According to r2SCAN + transition-state theory with a kT/h prefactor, a C dangling bond (backed by three Si) near the interface of SiO2 on the polar faces of 4H-SiC (0.8 Å into the 4H-SiC from interface 2, the C face, (000-1), of 4H-SiC against SiO2, total charge 0, reaction: C• + H2 → C-H + H) (remark: one path at one site in one model; the same calculation in HSE06 missed its lab check) has a log10 of the zero-point-energy-corrected forward reaction frequency in Hz (s⁻¹) at 125 °C of 5.1, a log10 of the zero-point-energy-corrected forward reaction frequency in Hz (s⁻¹) at 400 °C of 8.6, a decadic logarithm of the ZPVE-corrected rate constant of the reverse reaction in s⁻¹ at 125 °C of 7.9 and a decadic logarithm of the ZPVE-corrected rate constant of the reverse reaction in s⁻¹ at 400 °C of 10.2.
At the r2SCAN + transition-state theory with a kT/h prefactor level, an O vacancy near the interface of nitrided SiO2 on Si(001) (5.0 Å into the amorphous SiO2 from interface 1, total charge 0, reaction: Si-Si + H2 → Si-H + H-Si) (remark: one path at one site in one model; not checked against measurements) shows a log10 of the zero-point-energy-corrected forward reaction frequency in Hz (s⁻¹) at 125 °C of -18.0, a log10 of the zero-point-energy-corrected forward reaction frequency in Hz (s⁻¹) at 400 °C of -5.1, a decadic logarithm of the ZPVE-corrected rate constant of the reverse reaction in s⁻¹ at 125 °C of -13.5 and a decadic logarithm of the ZPVE-corrected rate constant of the reverse reaction in s⁻¹ at 400 °C of -2.5.
According to LC-ωPBE + transition-state theory with a kT/h prefactor, a Ge dangling bond backed by two Si and one Ge near the interface of SiO2 on relaxed Si0.25Ge0.75(001) (0.9 Å into the Si0.25Ge0.75 from interface 1, total charge 0, reaction: Ge• + H2 → Ge-H + H) (remark: one path at one site in one model; the released atom ends up bonded, not free; the same calculation in HSE06 missed its lab check) has a log10 of the zero-point-energy-corrected forward reaction frequency in Hz (s⁻¹) at 125 °C of 0.3 and a log10 of the zero-point-energy-corrected forward reaction frequency in Hz (s⁻¹) at 400 °C of 5.7.
At the HSE06 + transition-state theory with a kT/h prefactor level, an O vacancy near the interface of amorphous Al2O3 on bixbyite In2O3(001) (1.9 Å into the amorphous Al2O3 from interface 1, total charge +1, reaction: H in the O vacancy → the vacancy + H on a nearby anion) (remark: one path at one site in one model; not checked against measurements) shows a log10 of the zero-point-energy-corrected forward reaction frequency in Hz (s⁻¹) at 125 °C of -14.3, a log10 of the zero-point-energy-corrected forward reaction frequency in Hz (s⁻¹) at 400 °C of -3.0, a decadic logarithm of the ZPVE-corrected rate constant of the reverse reaction in s⁻¹ at 125 °C of 10.6 and a decadic logarithm of the ZPVE-corrected rate constant of the reverse reaction in s⁻¹ at 400 °C of 11.8.
At the RPBE + transition-state theory with a kT/h prefactor level, a Si dangling bond (backed by two Si and one Ge, a centre of the Pb family) near the interface of SiO2 on strained Si0.75Ge0.25(001), lattice-matched in-plane to Si (0.9 Å into the Si0.75Ge0.25 from interface 1, total charge 0, reaction: Si-H + HF → Si-F + H2) (remark: one path at one site in one model; not checked against measurements) shows a log10 of the zero-point-energy-corrected forward reaction frequency in Hz (s⁻¹) at 125 °C of -3.2 and a log10 of the zero-point-energy-corrected forward reaction frequency in Hz (s⁻¹) at 400 °C of 3.6.
According to HISS + transition-state theory with a kT/h prefactor, a Si dangling bond (backed by two Si and one O) near the interface of HfO2/SiO2 on Si(001) (0.5 Å into the Si from interface 4, the lower (001) face of Si against SiO2, total charge 0, reaction: among the atoms of Si-H + HF, a step that breaks Si-H, O-H and Hf-F and forms Si-F, Hf-H and H-H) (remark: one path at one site in one model; a more direct path may be much lower; the start differs between HSE06 and r2SCAN; not checked against measurements) has a log10 of the zero-point-energy-corrected forward reaction frequency in Hz (s⁻¹) at 125 °C of -27.3 and a log10 of the zero-point-energy-corrected forward reaction frequency in Hz (s⁻¹) at 400 °C of -10.7.
At the HISS + transition-state theory with a kT/h prefactor level, an O vacancy near the interface of amorphous Al2O3 on amorphous InGaZn4O7 (0.2 Å into the amorphous InGaZn4O7 from interface 2, total charge 0, reaction: the O vacancy + H2 → 2 H on its cations) (remark: one path at one site in one model; an end point may not be fully relaxed; not checked against measurements) shows a log10 of the zero-point-energy-corrected forward reaction frequency in Hz (s⁻¹) at 125 °C of 3.5 and a log10 of the zero-point-energy-corrected forward reaction frequency in Hz (s⁻¹) at 400 °C of 7.6.
At the r2SCAN + transition-state theory with a kT/h prefactor level, a near-interfacial V_O center in the SiO2 (amorphous)/β-Ga2O3(-201) stack (1.0 Å into the β-Ga2O3 from interface 1, total charge 0, reaction: the O vacancy + H2 → 2 H on its cations) (remark: one path at one site in one model; not checked against measurements) shows a log10 of the zero-point-energy-corrected forward reaction frequency in Hz (s⁻¹) at 125 °C of -9.1, a log10 of the zero-point-energy-corrected forward reaction frequency in Hz (s⁻¹) at 400 °C of 0.1, a decadic logarithm of the ZPVE-corrected rate constant of the reverse reaction in s⁻¹ at 125 °C of -10.8 and a decadic logarithm of the ZPVE-corrected rate constant of the reverse reaction in s⁻¹ at 400 °C of -0.9.
At the HISS + transition-state theory with a kT/h prefactor level, an N dangling bond (backed by two Si) near the interface of Si4O5N2 on Si(001) (4.6 Å into the amorphous Si4O5N2 from interface 2, total charge 0, reaction: N-H + H′2 → N-H′ + HH′) (remark: one path at one site in one model; the reactants have a lower arrangement; not checked against measurements) shows a log10 of the zero-point-energy-corrected forward reaction frequency in Hz (s⁻¹) at 125 °C of -29.1 and a log10 of the zero-point-energy-corrected forward reaction frequency in Hz (s⁻¹) at 400 °C of -11.7.
According to r2SCAN + transition-state theory with a kT/h prefactor, an O vacancy near the interface of amorphous HfO2 on amorphous SiO2 (5.4 Å into the amorphous SiO2 from interface 1, total charge +1, reaction: Si-H-Si → Si-Si + H on a nearby anion) (remark: one path at one site in one model; not checked against measurements) has a log10 of the zero-point-energy-corrected forward reaction frequency in Hz (s⁻¹) at 125 °C of -12.4, a log10 of the zero-point-energy-corrected forward reaction frequency in Hz (s⁻¹) at 400 °C of -1.8, a decadic logarithm of the ZPVE-corrected rate constant of the reverse reaction in s⁻¹ at 125 °C of -13.0 and a decadic logarithm of the ZPVE-corrected rate constant of the reverse reaction in s⁻¹ at 400 °C of -2.2.
At the HSE06 + transition-state theory with a kT/h prefactor level, a dangling bond of N3≡Ga• type near the Si3N4 interface with both polar faces of GaN (0.6 Å into the GaN from interface 1, the Ga face, (0001), of GaN against Si3N4, total charge 0, reaction: Ga• + H2 → Ga-H + H) (remark: one path at one site in one model; the released atom ends up bonded, not free; not checked against measurements) shows a log10 of the zero-point-energy-corrected forward reaction frequency in Hz (s⁻¹) at 125 °C of 6.0, a log10 of the zero-point-energy-corrected forward reaction frequency in Hz (s⁻¹) at 400 °C of 9.1, a decadic logarithm of the ZPVE-corrected rate constant of the reverse reaction in s⁻¹ at 125 °C of -2.2 and a decadic logarithm of the ZPVE-corrected rate constant of the reverse reaction in s⁻¹ at 400 °C of 4.2.
According to r2SCAN + transition-state theory with a kT/h prefactor, regular Hf-O bond near the a-HfO2/a-InGa3Zn2O8 interface (3.0 Å into the amorphous HfO2 from interface 1, total charge 0, reaction: among the atoms of Hf-O + HF, a step that breaks O-Hf, O-H, O-Hf, O-Hf, Hf-O, Hf-O and Hf-F and forms Zn-O, O-Hf, O-Hf, O-Hf, O-Hf, O-Hf, O-H, Hf-F, Hf-O, Hf-F and Hf-O) (remark: one path at one site in one model; a more direct path may be much lower; may include a change elsewhere in the stack; more than one step, with one saddle converged; not checked against measurements) has a log10 of the zero-point-energy-corrected forward reaction frequency in Hz (s⁻¹) at 125 °C of -0.2, a log10 of the zero-point-energy-corrected forward reaction frequency in Hz (s⁻¹) at 400 °C of 5.4, a decadic logarithm of the ZPVE-corrected rate constant of the reverse reaction in s⁻¹ at 125 °C of 0.4 and a decadic logarithm of the ZPVE-corrected rate constant of the reverse reaction in s⁻¹ at 400 °C of 5.7.
At the HSE06 + transition-state theory with a kT/h prefactor level, a regular Ge-O bond near the interface of GeO2 on Ge(001) (1.4 Å into the amorphous GeO2 from interface 1, total charge 0, reaction: Ge-O + HF → Ge-F + H-O) (remark: one path at one site in one model; may include a change elsewhere in the stack; the reactants have a lower arrangement; not checked against measurements) shows a log10 of the zero-point-energy-corrected forward reaction frequency in Hz (s⁻¹) at 125 °C of 5.4 and a log10 of the zero-point-energy-corrected forward reaction frequency in Hz (s⁻¹) at 400 °C of 8.7.
According to r2SCAN + transition-state theory with a kT/h prefactor, V_O near the Al2SiO5/GaN(0001) interface (0.8 Å into the amorphous Al2SiO5 from interface 1, the Ga face, (0001), of GaN against Al2SiO5, total charge +1, reaction: H in the O vacancy → the vacancy + H on a nearby anion) (remark: one path at one site in one model; not checked against measurements) has a log10 of the zero-point-energy-corrected forward reaction frequency in Hz (s⁻¹) at 125 °C of -17.9 and a log10 of the zero-point-energy-corrected forward reaction frequency in Hz (s⁻¹) at 400 °C of -5.1.
According to r2SCAN + transition-state theory with a kT/h prefactor, ordinary oxygen site in the vicinity of the interface of amorphous Al2O3 on amorphous InGaZnO4 (1.5 Å into the amorphous InGaZnO4 from interface 1, total charge +1, reaction: O-H → H on another O, sought towards the channel's middle) (remark: one path at one site in one model; not checked against measurements) has a log10 of the zero-point-energy-corrected forward reaction frequency in Hz (s⁻¹) at 125 °C of 5.4, a log10 of the zero-point-energy-corrected forward reaction frequency in Hz (s⁻¹) at 400 °C of 8.7, a decadic logarithm of the ZPVE-corrected rate constant of the reverse reaction in s⁻¹ at 125 °C of 10.6 and a decadic logarithm of the ZPVE-corrected rate constant of the reverse reaction in s⁻¹ at 400 °C of 11.8.
According to RPBE + transition-state theory with a kT/h prefactor, missing O atom near the interface of amorphous SiO2 with amorphous InGaZnO4 (1.6 Å into the amorphous SiO2 from interface 1, total charge 0, reaction: the O vacancy + H2 → 2 H on its cations) (remark: one path at one site in one model; the bonds that change differ from those named; may include a change elsewhere in the stack; not checked against measurements) has a log10 of the zero-point-energy-corrected forward reaction frequency in Hz (s⁻¹) at 125 °C of -14.5, a log10 of the zero-point-energy-corrected forward reaction frequency in Hz (s⁻¹) at 400 °C of -3.1, a decadic logarithm of the ZPVE-corrected rate constant of the reverse reaction in s⁻¹ at 125 °C of -7.7 and a decadic logarithm of the ZPVE-corrected rate constant of the reverse reaction in s⁻¹ at 400 °C of 1.0.
At the HSE06 + transition-state theory with a kT/h prefactor level, regular Al-O bond near the a-Al2O3/a-In3GaZn2O8 interface (0.0 Å into the amorphous Al2O3 from interface 1, total charge 0, reaction: among the atoms of Al-O + HF, a step that breaks Zn-O, Zn-O, O-H, O-Al and Al-O and forms Ga-O, Zn-O, Zn-O, Zn-O, O-H and Al-O) (remark: one path at one site in one model; a more direct path may be much lower; may include a change elsewhere in the stack; not checked against measurements) shows a log10 of the zero-point-energy-corrected forward reaction frequency in Hz (s⁻¹) at 125 °C of 6.7, a log10 of the zero-point-energy-corrected forward reaction frequency in Hz (s⁻¹) at 400 °C of 9.4, a decadic logarithm of the ZPVE-corrected rate constant of the reverse reaction in s⁻¹ at 125 °C of 4.2 and a decadic logarithm of the ZPVE-corrected rate constant of the reverse reaction in s⁻¹ at 400 °C of 8.0.
At the r2SCAN + transition-state theory with a kT/h prefactor level, missing O atom near the interface of amorphous HfO2 with amorphous In3GaZn2O8 (2.9 Å into the amorphous In3GaZn2O8 from interface 1, total charge +1, reaction: H in the O vacancy → the vacancy + H on a nearby anion) (remark: one path at one site in one model; not checked against measurements) shows a log10 of the zero-point-energy-corrected forward reaction frequency in Hz (s⁻¹) at 125 °C of -1.4 and a log10 of the zero-point-energy-corrected forward reaction frequency in Hz (s⁻¹) at 400 °C of 4.7.
At the HSE06 + transition-state theory with a kT/h prefactor level, a near-interface O vacancy at Al2O3 on cation-terminated In0.5Ga0.5As(001) (0.1 Å into the In0.5Ga0.5As from interface 1, the upper cation-terminated (001) face of In0.5Ga0.5As against Al2O3, total charge +1, reaction: H in the O vacancy → the vacancy + H on a nearby anion) (remark: one path at one site in one model; not checked against measurements) shows a log10 of the zero-point-energy-corrected forward reaction frequency in Hz (s⁻¹) at 125 °C of -5.1, a log10 of the zero-point-energy-corrected forward reaction frequency in Hz (s⁻¹) at 400 °C of 2.5, a decadic logarithm of the ZPVE-corrected rate constant of the reverse reaction in s⁻¹ at 125 °C of -6.1 and a decadic logarithm of the ZPVE-corrected rate constant of the reverse reaction in s⁻¹ at 400 °C of 1.9.
At the HSE06 + transition-state theory with a kT/h prefactor level, missing O atom near the interface of amorphous HfO2 with amorphous Al2O3 (0.9 Å into the amorphous HfO2 from interface 1, total charge 0, reaction: among the atoms of the O vacancy + H2, a step that breaks Hf-H, Hf-H and Al-H and forms Hf-H, Hf-H and Al-H) (remark: one path at one site in one model; a more direct path may be much lower; not checked against measurements) shows a log10 of the zero-point-energy-corrected forward reaction frequency in Hz (s⁻¹) at 125 °C of -9.3, a log10 of the zero-point-energy-corrected forward reaction frequency in Hz (s⁻¹) at 400 °C of 0.0, a decadic logarithm of the ZPVE-corrected rate constant of the reverse reaction in s⁻¹ at 125 °C of -9.3 and a decadic logarithm of the ZPVE-corrected rate constant of the reverse reaction in s⁻¹ at 400 °C of 0.0.
According to HSE06 + transition-state theory with a kT/h prefactor, a regular O atom near the interface of amorphous Al2O3 on amorphous InGa3Zn2O8 (1.9 Å into the amorphous Al2O3 from interface 1, total charge +1, reaction: O-H → H on another O, sought towards the channel's middle) (remark: one path at one site in one model; may include a change elsewhere in the stack; not checked against measurements) has a log10 of the zero-point-energy-corrected forward reaction frequency in Hz (s⁻¹) at 125 °C of 1.5, a log10 of the zero-point-energy-corrected forward reaction frequency in Hz (s⁻¹) at 400 °C of 6.4, a decadic logarithm of the ZPVE-corrected rate constant of the reverse reaction in s⁻¹ at 125 °C of 6.1 and a decadic logarithm of the ZPVE-corrected rate constant of the reverse reaction in s⁻¹ at 400 °C of 9.1.